DFT results

reaction MoO2Cl2(g) + 3/2 N2H4(g) → Mo(s) + 3/2 N2(g) + 2 HCl(g) + 2 H2O(g) by ωB97M(2) with measured sublimation enthalpies (remark: the same calculation in ωB97M-V missed its lab check) => reaction enthalpy at 298 K -1.61 eV
GeBr<sub>4</sub> adsorbed on hydroxylated α-Al<sub>2</sub>O<sub>3</sub>(0001) with 15.3 × 10¹⁴ bridging OH per cm², coverage 0.73 per nm², intact by rev-vdW-DF2//r2SCAN+rVV10 (remark: not checked against measurements) => ΔE<sub>ads</sub> (negative means binding) -0.48 eV
beta-trisilicon tetranitride, Bi substitutional on Si, net spin 1 μB at charge 0 and 0 μB at charge -1, in a metastable form at charge -1 by r2SCAN (remark: one charge is never the lowest (negative U); this method missed its lab check) => (0/-) CTL above the VBM 1.10 eV, (0/-) CTL below the CBM 3.88 eV
substitutional defect Zn_Sn in an unsupported 1T-SnSe<sub>2</sub> sheet one monolayer thick by HSE06 (remark: a charge is only barely stable; such values missed their lab check) => (0/2-) CTL above the VBM 1.50 eV, (0/2-) CTL below the CBM 0.03 eV, charge-state transition energy E(0/-2) on the absolute vacuum scale -5.08 eV
elementary step SiI<sub>3</sub>* + * → SiI<sub>2</sub>* + I* on CoSi<sub>2</sub>(111) with Si termination by harmonic transition-state theory on rev-vdW-DF2 (remark: this method missed its lab check on barriers) => log10 of the rate constant of the forward reaction in s⁻¹ at 200 °C 11.9, log10 of the rate constant of the forward reaction in s⁻¹ at 300 °C 12.0, log10 of the rate constant of the forward reaction in s⁻¹ at 400 °C 12.0, lg(k<sub>rev</sub>/s⁻¹) at 300 °C, site-normalised, unit coverages 8.3
amorphous oxide of Ga and Zn in the atomic ratio 1:5, O atom (bonded to 4 Zn; 3.90 Å from the defect) at an O vacancy (charge +2; the missing O was bonded to 4 Zn; nearest metals Zn at 2.1 Å, Zn at 2.3 Å, Zn at 2.3 Å, Zn at 2.4 Å and Zn at 2.9 Å) by LAK on r2SCAN geometries (remark: such values missed their lab check; a learned potential made the glass) => C_Q(¹⁷O) -1.66 MHz
amorphous phase of In-Ga-Zn-O with 5:1:6 cation stoichiometry, O atom (bonded to 2 In and 2 Zn at 1.98 to 2.18 Å), defect-free, quenched sample 4 by r2SCAN (remark: such values missed their lab check; a learned potential made the glass) => C_Q(¹⁷O) 3.48 MHz, asymmetry η<sub>Q</sub> of the quadrupole coupling tensor 0.14
(101) face of alpha-cristobalite SiO<sub>2</sub> carrying 4.9 hydroxyls per square nanometre as single silanols, surface O atom (bonded to Si, and to Mo of the adsorbate; 0.3 Å below the adsorbate-free surface's top heavy atom) beside the adsorbed product of the step O-SiMe3* + MoO2Cl2 → O-MoO2Cl* + SiMe3Cl (earlier: SiMe3(NMe2) binds at O-H and loses NMe2 as HNMe2), coverage 0.61 per nm² by HSE06 ΔSCF on r2SCAN+rVV10 geometries (remark: its lab check passed, but had no case like this; the product may have lower forms) => binding energy E<sub>b</sub> of the oxygen 1s level with respect to the vacuum level of the surface without adsorbates (calibrated to one measured line) 537.80 eV, ΔBE(O 1s) vs. the substrate peak -0.16 eV
amorphous oxide of Ga and Zn in the atomic ratio 5:1, Ga atom (neighbours O at 1.82, 1.87 and 1.89 Å; nearest metal Ga at 2.83 Å; 1.71 Å from the defect) with the most spin in its sphere at an O vacancy (charge +1; the missing O was bonded to 3 Ga and 1 Zn; nearest metals Ga at 1.7 Å, Ga at 2.1 Å, Ga at 2.1 Å, Zn at 2.7 Å and Ga at 3.5 Å) by r2SCAN (remark: not checked against measurements; a learned potential made the glass; this method's Ga and In couplings were 30 to 70% too small in two measured radicals; the isotropic part lacks core polarization; this form is never the stable one in HSE06) => a<sub>iso</sub> for ⁶⁹Ga 1575 MHz, ⁶⁹Ga principal hyperfine coupling (smallest in magnitude) 1507 MHz, principal value of A(⁶⁹Ga) with the second-largest magnitude 1508 MHz, principal ⁶⁹Ga HFCC (largest in magnitude) 1711 MHz
YRhB<sub>4</sub> (space group Pbam, #55), axes c < a < b by r2SCAN => lattice constant a 5.954 Å, length of lattice vector b 11.547 Å, c-axis length 3.557 Å
gas-phase ion-pair formation e⁻ + Hf(OiPr)3 → Hf(OiPr)2⁺ + OiPr⁻ + e⁻ by PBE0-D3(BJ)//ωB97X-D3(BJ) (remark: not checked against measurements) => thermodynamic threshold energy at 0 K 9.09 eV
substitutional fluorine impurity (F_O) in amorphous In-Ga-Zn-O of composition In:Ga:Zn = 1:1:4, at an O site originally bonded to Zn at 1.91 Å, Zn at 1.95 Å, Zn at 1.96 Å, In at 2.18 Å, Fermi level at the conduction band minimum, against ½F2 and ½O2 by HSE06 (remark: a learned potential made the glass; not checked against measurements; one site in one model) => energy of formation for charge state +1 -0.94 eV
scission of surface-bound CH<sub>2</sub>C(C)CH<sub>2</sub> into surface-bound CH<sub>2</sub>CC and CH<sub>2</sub> on Ru(10-11) by RPBE//rev-vdW-DF2 => activation energy from the adsorbed reactant 0.83 eV
anatase TiO<sub>2</sub>:Ga,W (2 Ga and 1 W at Ti sites, 8-formula-unit cell), lowest arrangement found, stress-free, space group Cm by DD-PBE0 on r2SCAN+rVV10 geometries (remark: not checked against measurements) => calculated band gap 3.8 eV
perovskite SrTiO3, (001) film at -0.5% biaxial strain, space group I4cm, pseudocubic axes a ≤ b, single domain at 0 K and fixed strain by r2SCAN+rVV10 with PBEsol's Born charges and ε∞ (remark: this method missed its lab check; functionals disagree over twofold along one direction; functionals disagree on whether it's polar; the cell is polar, so this may be a frozen ferroelectric's response; omits the quantum motion that keeps real SrTiO3 non-polar) => average static permittivity ⟨ε<sub>s</sub>⟩ 530, zero-frequency dielectric constant for E ⊥ film plane 202, static k-value in the a direction 700, ε<sub>b</sub>(0) 700, static ε<sub>r</sub> along c 202
wurtzite Al<sub>0.75</sub>Sc<sub>0.25</sub>N:Hf with 6.25% cation-site substitution and 2.08% of cation sites vacant for charge compensation, stress-free, one quasi-random Al32Sc12Hf3N48 cell, uniform polarization reversal through the layered hexagonal structure by r2SCAN+rVV10 => mean anion displacement relative to the cations 0.958 Å, path-averaged Z* per anion -3.03 e
amorphous In-Ga-Zn oxide (In:Ga:Zn = 3:1:1), O atom (bonded to 1 In and 3 Zn at 1.96 to 2.14 Å), defect-free, quenched sample 4 by LAK on r2SCAN geometries (remark: such values missed their lab check; a learned potential made the glass) => C_Q(¹⁷O) 3.23 MHz
am-InGaZnO<sub>4</sub>, Zn atom (bonded to 4 O; 1.66 Å from the defect) at an O vacancy (charge 0; the missing O was bonded to 1 In and 3 Zn; nearest metals Zn at 1.7 Å, Zn at 1.9 Å, In at 2.0 Å, Zn at 2.5 Å and Ga at 3.5 Å) by r2SCAN (remark: not checked against measurements; a learned potential made the glass; it may ionize in a larger cell; with the core hole its sign may differ) => Zn 1s XPS binding energy shift (initial-state approximation) referenced to the mean of all Zn sites in the defect-free film 0.58 eV, initial-state zinc 1s core-electron binding energy minus that of the same atom without the defect 0.52 eV
neutral Ge–Si bond hydrolysis in Ge(SiH<sub>3</sub>)(OH)<sub>2</sub>–SiH<sub>3</sub> (SiGe cluster model) in water, 3 further explicit waters, in pure water, associative path by r2SCAN-D4/SMD//B3LYP-D4 (remark: this method missed its lab check) => Gibbs free energy of the reactant complex relative to the separated reactants at 25 °C 3.3 kJ/mol, G(first intermediate, adduct) − G(separated reactants) at 25 °C 85.2 kJ/mol, Gibbs free energy of TS2 (Ge–Si bond cleavage) relative to the separated reactants at 25 °C 147.4 kJ/mol, ΔG(IM2) relative to isolated reactants (bond cleaved, new group on central atom, T = 25 °C) 138.3 kJ/mol, relative Gibbs energy of the post-reaction complex (25 °C, separated reactants as zero) -11.2 kJ/mol
gas-phase electron-impact dissociative ionization e + Si<sub>3</sub>H<sub>8</sub> → Si<sub>2</sub>H<sub>5</sub>⁺ + SiH<sub>3</sub> + 2e by ωB97M-V//ωB97X-D3(BJ) (remark: not checked against measurements) => thermodynamic threshold energy at 0 K 10.73 eV
rearranged bare β-Ga<sub>2</sub>O<sub>3</sub>(010) after hydrogen adsorption to a coverage of 20.4 nm⁻², 1.37 nm² cell by r2SCAN+rVV10 (remark: a rebuilt layer, which a real surface needn't reach) => surface-modification-induced change in vacuum level relative to the electrostatic potential at the slab center -1.36 eV
4H-SiC (space group P63mc), Co on Si's site, 4H polytype, hexagonal (h) Si site, charge +1, no free-carrier scattering, 1e20 defects/cm³, averaged over directions by PBEsol (partly with r2SCAN force constants) + T-matrix and Boltzmann transport (remark: the same calculation in r2SCAN missed its lab check on dopants that give free carriers; the defect's scattering is probably a little low; from a small supercell, whose images affect the defect strongly) => lattice thermal conductivity κ<sub>L</sub> at 300 K including only the force-constant perturbation of the defect 327 W/(m·K)
hydroxylated (-111) surface of monoclinic HfO<sub>2</sub>, with 2.3 terminal OH, 2.3 bridging OH and 2.3 H<sub>2</sub>O per nm², etch step *Hf + *OH + HCl(g) + H2O(g) → *Hf-Cl + H2O(g) + H2O(g) (HCl turning OH into H2O, with H2O as the proton's relay), 1.31 nm² cell by HSE06-D3(BJ)//r2SCAN+rVV10 (remark: not checked against measurements; no saddle was found; the barrier from the intact adsorbed state is unknown) => effective barrier including desorption, defined as the largest rise from any state to a later state 1.51 eV
Td-tantalum iridium tetratelluride, r2SCAN structure, axes a < b < c by r2SCAN (remark: without dispersion, so weakly bound layers or chains may lie too far apart; its Fermi surface is small, so slight doping could change this greatly) => product of bulk resistivity and electron mean free path for current along a, with constant mean free path 82.6 ×10⁻¹⁶ Ω m², (ρ₀λ)_b, constant mean free path 1470 ×10⁻¹⁶ Ω m², ρλ along the c axis at constant λ 1130 ×10⁻¹⁶ Ω m², ρλ (constant λ, from direction-averaged σ) 219 ×10⁻¹⁶ Ω m²
AlI on Al/Rh-terminated RhAl(110) by r2SCAN+rVV10//rev-vdW-DF2 (remark: the same calculation in rev-vdW-DF2 missed its lab check) => binding energy to the surface (negative if bound) -3.62 eV, formation energy referenced to solid Al and gas-phase HI and H<sub>2</sub> -2.77 eV
elemental silicon, Sc interstitial defect, net spin 0 μB at charge +3 and 1 μB at charge +2 by DD-r2SCAN => (3+/2+) CTL above the VBM 0.07 eV, (3+/2+) CTL below the CBM 1.08 eV
W(CH<sub>3</sub>)<sub>6</sub>(g) + 2 SiH<sub>4</sub>(g) → WSi<sub>2</sub>(s) + 4 H<sub>2</sub>(g) + 6 CH<sub>3</sub>(g) by ωB97M(2) with measured sublimation enthalpies and rev-vdW-DF2's formation energy of the solid (remark: the same calculation in ωB97M-V missed its lab check) => reaction enthalpy at 298 K 5.55 eV
LiIrIn<sub>2</sub> (space group Fm-3m, #225) by r2SCAN + Boltzmann transport with electron-phonon scattering (remark: this method missed its lab check on Hall coefficients for a constant mean free path) => ordinary Hall coefficient R<sub>0</sub> in the weak-field limit at 295 K (negative for electron-like carriers) 1.49 ×10⁻¹⁰ m³/C, phonon-limited μ<sub>H</sub>(295 K) 17 cm2/V·s
the reaction Rh(Me-amd)(CO)2(g) → Rh(s) + CH3NC(CH3)NCH2(g) + 2 CO(g) + 1/2 H2(g), Me-amd: N,N'-dimethylacetamidinate by RPBE//rev-vdW-DF2 (remark: this method missed its lab check, putting depositions too far uphill) => electronic contribution to the reaction energy 2.40 eV, thermodynamic driving force as ΔG of reaction at 200 °C, each gas at 1 bar 0.48 eV, thermodynamic driving force as ΔG of reaction at 300 °C, each gas at 1 bar 0.14 eV, thermodynamic driving force as ΔG of reaction at 400 °C, each gas at 1 bar -0.20 eV
vacuum-separated Hf<sub>0.5</sub>Zr<sub>0.5</sub>O<sub>2</sub> (101) slab containing 8 cation planes and constructed from the tetragonal structure (space group P42/nmc), indexed on a 3.6 × 3.6 × 5.2 Å cell, Hf and Zr in alternate planes, with 4 × (O replaced by 2 F) on each face per 45 Å² cell by PBEsol on r2SCAN+rVV10 geometries (remark: not checked against measurements) => bulk energy of the parent phase with respect to monoclinic P21/c bulk 106.6 meV per cation
Pd at the Cu Σ3 (111)[1-10] symmetric tilt GB (fcc), one solute atom per 0.66 nm² by r2SCAN (remark: this method missed its lab check) => segregation energy at the most stable site, relative to a substitutional site in bulk Cu (negative = favorable segregation) 0.01 eV
SiHI3 adsorbed on Si-terminated ZrSi2(021) (axes c < a < b) by detailed balance with unit sticking on rev-vdW-DF2 (remark: this method missed its lab check on binding energies; some starts fell apart, so it may be short-lived) => log₁₀ of the desorption rate coefficient in s⁻¹ at 200 °C 9.0, log₁₀ of the desorption rate coefficient in s⁻¹ at 300 °C 10.3, log₁₀ of the desorption rate coefficient in s⁻¹ at 400 °C 11.2